Computed values

Formula  Space group  Case  Method  Remark  Result  measured
Y2ScAlO6  P2_1/c  -  PBE  -  net spin moment 0.00 μB per atom  -
PtBS3  R-3  -  r2SCAN  -  enthalpy of formation -0.44 eV per atom  -
Er2Rh3Ga  R-3m  -  r2SCAN  4f moments left out  net spin moment 0.00 μB per atom  -
SiOS  P2_12_12_1  -  r2SCAN  -  net spin moment 0.00 μB per atom  -
Th3HfO8  Cmmm  -  r2SCAN  -  cell volume per atom 13.7 Å³ per atom  -
Y2AlSi2  Immm  -  r2SCAN  -  net spin moment 0.00 μB per atom  -
K2CuNbSe4  Fddd  -  r2SCAN+rVV10  -  incompressibility 23 GPa  -
Pb2ThTiO6  P4mm  -  r2SCANh  -  cell volume per atom 15.8 Å³ per atom  -
Ca5GeAs2  Ama2  -  r2SCAN+rVV10  -  net spin moment 0.00 μB per atom  -
BiZnS2Cl  Pnma  -  r2SCAN  -  cell volume per atom 21.7 Å³ per atom  -
TiTaOs2  P4/mmm  -  PBE  -  enthalpy of formation -0.48 eV per atom  -
BaMg2P2  I4/mmm  element: Ba  r2SCAN, harmonic  -  r2SCAN wavenumber of the lowest Γ-point optical phonon (negative when imaginary) 57 cm-1; frequency of the top phonon branch at Γ at the r2SCAN level, ignoring LO-TO splitting 352 cm-1; lowest phonon frequency at cell-doubling wave vectors from r2SCAN (negative values denote imaginary modes) 28 cm-1; softest unstable phonon frequency calculated with the r2SCAN functional (negative, or 0 if there is none) 0 cm-1; maximum phonon frequency (r2SCAN) 391 cm-1; average phonon frequency (r2SCAN) 210 cm-1  -
RaAg2SiSe4  I222  -  r2SCAN+rVV10  -  cell volume per atom 26.7 Å³ per atom  -
K2BaAg2(CN)4  I-4m2  -  r2SCAN  -  theoretical bandgap energy 0.18 eV  -
LiCuS  P4/nmm  -  HSE06  -  theoretical bandgap energy 2.51 eV  LiCuS (phase not stated): optical gap = 2.5 eV (forbidden direct transition assumed, sputtered film, optical transmission and reflection)
AgAuCl4  P4/mbm  -  rev-vdW-DF2  -  density 5.16 g/cm³  -
CuNb2Se4  Pnnm  -  r2SCAN+rVV10  -  net spin moment 0.00 μB per atom  -
Ca3Mn4Sc2O11  Cm  -  HSE06  -  Eg^HSE06 1.08 eV  -
KTcTlH9  R3  -  r2SCAN  -  enthalpy of formation -0.09 eV per atom  -
CaSn2P2  R-3m  -  r2SCAN  -  cell volume per atom 24.6 Å³ per atom  -
Cs2SrTa2O7  I4/mmm  -  r2SCAN+rVV10  -  incompressibility 86 GPa  -
PuNbO4  C2/c  -  r2SCAN  -  theoretical bandgap energy 0.73 eV  -
FeNiPdPt  Pmmm  -  r2SCAN  -  maximum local magnetic moment 3.47 μB; magnetic polarization J 1.10 T; magnitude of the spin polarization at the Fermi level 62 %; energetic preference for ferromagnetism over the lowest-lying alternative ordering 39 meV per magnetic atom  -
spinel Co2TiO4  Fd-3m  -  HSE06  -  theoretical bandgap energy 3.36 eV  -